Computed values

the reactant complex of the gas-phase insertion SiH3CH3 + SiH2 → CH3SiH2SiH3, singlet; ωB97M-V//ωB97X-D3(BJ) (remark: not checked against measurements); H(298 K) − ΣH(free reactants, 298 K): -49.6 kJ mol⁻¹
the aqueous reaction H3PO4 + Sn(OH)3(OSi(OH)3) → Sn(OH)3(OP(O)(OH)2) + Si(OH)4, undissociated molecules at 1 mol/L in pure water, no explicit solvent; ωB97M-V/C-PCM//B3LYP-D4 (remark: checked against only a few measurements); change in Gibbs energy on reaction at 25 °C: -3.7 kJ mol⁻¹
carbon-bridged OSG (SiCOH) with bridging CH$_{2}$:O = 1:3 (model Si$_{32}$C$_{16}$O$_{48}$H$_{32}$), reaction Si-O + H2 → Si-H + H-O of one molecule with one Si-O bond, at one 1.63 Å bond picked for a low transition state, with the attacked Si bonded to 3 O and 1 C, and the leaving O to 2 Si at an angle of 127° to the bond, at the transition state; r2SCAN+rVV10 (remark: the glass is a bond-switching model; the highest of 2 saddles); partial-Hessian imaginary frequency (remaining host atoms fixed): 941 cm^-1; leaving-group distance d(Si–O_lg) at the attacked Si: 1.80 Å; distance between the attacked Si and the attacking H of the molecule: 1.73 Å; d(H_attacking–H_transferred): 1.24 Å; O···H distance (leaving atom to transferred atom): 1.08 Å
Mg-doped polar orthorhombic HfO$_{2}$ (Pca2₁) with Mg on 3.12% of cation sites and charge-compensating vacancies on 1.56% of O sites, stress-free, one quasi-random Hf31MgO63 cell, uniform polarization reversal through the tetragonal structure; r2SCAN+rVV10; transition-state cell volume normalized per cation site: 33.10 Å³; computed energy band gap (at the transition state): 4.7 eV
bond scission of adsorbed BHF that gives BF* and H* on molybdenum (110); RPBE//rev-vdW-DF2 (remark: not checked against measurements); reaction energy with each species adsorbed separately: -0.24 eV
fluorinated monoclinic ZrO$_{2}$(001) with 7.5 bridging F/nm², after adsorption of 1.9 HF/nm², removal of one surface atom as ZrF4(g), 1.07 nm² cell; RPBE//r2SCAN+rVV10 (remark: not checked against measurements; an upper bound); ΔE$_{rem}$ (minimum over sites found, any ligands supplied by the surface): 1.98 eV
Al$_{2}$O$_{3}$ on the In-terminated InAs(001) surface, O atom (bonded to 2 Al at 1.72 to 1.74 Å with an angle of 126°; 5.6 Å into the amorphous Al2O3 from the interface) in a stack; HSE06 (remark: one small model of the interface); IAO-derived net atomic charge q(O) in the ground state: -0.94 e
near-interface N dangling bond back-bonded to two Si for Si$_{2}$N$_{2}$O on Si(001), 3.2 Å into the amorphous Si2N2O from interface 2; HISS (remark: one site in one model; shallow levels aren't counted); most stable defect charge state with the Fermi energy at the top of the silicon valence band: 0.00 e; defect charge state with the Fermi level at the Si conduction band edge: -1 e
the aqueous half-reaction [VO2Cl(OH)]⁻ + H2O + e⁻ ⇌ [VOCl(OH)3]²⁻; r2SCAN-D4/SMD//B3LYP-D4 with 12 explicit outer waters (remark: the method's mean absolute error on like measurements is 0.30 V); standard electrode potential relative to the standard hydrogen electrode (SHE): -0.39 V
a Si vacancy near the interface of pseudomorphic Si0.5Ge0.5 on Si(001), 7.7 Å into the Si0.5Ge0.5 from interface 1, at a site bonded to 2 Ge + 2 Si; TASK (remark: one site in one model; shallow levels aren't counted); stable defect charge at E$_{F}$ − E$_{V}$ = 0, with E$_{V}$ that of Si$_{0.5}$Ge$_{0.5}$: 0.00 e; stable defect charge state at E$_{F}$ = E$_{C}$ of Si$_{0.5}$Ge$_{0.5}$: -2 e
α-quartz SiO$_{2}$(0001) with a geminal silanol density of 9.7 nm⁻², reacted Zr(NEtMe)4 (turned into C12H33N4Zr (with H from the slab, on O)), coverage 0.70 per nm²; r2SCAN on r2SCAN+rVV10 geometries (remark: other products may be lower); adsorbate-induced VL shift vs. the surface before adsorption: -0.63 eV
indium gallium zinc oxide (P2/m, No. 10), nitrogen-nitrogen pair ($\mathrm{N_{O}}$–$\mathrm{N_{O}}$), Ga and Zn ordered in rows, charge +1, Ci but nearly C2h symmetry; RPBE at r2SCAN's lattice (remark: the defect has a further local mode, which wasn't calculated); bond length r(N–N) in the defect center: 1.412 Å
Ru (0001), bare, reaction PhCOOH → C7H5O2* + H* (by O-H scission; PhCOOH = benzoic acid), 1.01 nm² cell; r2SCAN+rVV10 (remark: not checked against measurements); reaction energy to the adsorbed products, relative to the separated reactants: -4.18 eV
the gas-phase dissociation Si(CH2tBu)Cl3 → SiCl3 + CH2tBu; ωB97M-V//ωB97X-D3(BJ) (remark: not checked against measurements); BDE at 0 K: 3.94 eV
a-Al$_{2}$O$_{3}$ with an OH site density of 7.2 sites/nm², reaction C5H7O2* + H* → Hacac at a full inhibitor layer of acetylacetone (enol) (bound by Hacac + OH* → C5H7O2* + H2O; 3.6 per nm²), 1.11 nm² cell; transition-state theory on optB88-vdW//r2SCAN+rVV10 (remark: r2SCAN+rVV10 missed its lab check on layers' densities and losses; one patch of a glass that a learned potential made; the loss may only thin the layer; the slab has a lower form); log10 of the site-normalized net reaction rate in s⁻¹ at 150 °C, with competing channels neglected: 0.4; log10 of the site-normalized net reaction rate in s⁻¹ at 250 °C, with competing channels neglected: 2.8; log10 of the site-normalized net reaction rate in s⁻¹ at 350 °C, with competing channels neglected: 4.5; log10 of the site-normalized net reaction rate in s⁻¹ at 450 °C, with competing channels neglected: 5.7
Si$_{2}$H$_{6}$/AlN(10-10), clean surface, coverage 1.08 per nm², intact; HSE06-D3//r2SCAN+rVV10 (remark: not checked against measurements; at best metastable, as a reacted form is lower in r2SCAN+rVV10); electronic adsorption energy ΔE$_{ads}$, exothermic negative: -1.07 eV